Simulation summary

When a V_O centre in the near-interface region of Al2O3 on cation-terminated In0.5Ga0.5As(001) (1.0 Å into the amorphous Al2O3 from interface 1, the upper cation-terminated (001) face of In0.5Ga0.5As against Al2O3, total charge 0, reaction: the O vacancy + H2 → 2 H on its cations) is calculated with r2SCAN+rVV10 (remark: one path at one site in one model; not checked against measurements), the forward reaction barrier is 0.31 eV, the reverse barrier is 1.67 eV and the reaction energy (negative = exothermic) is -1.37 eV.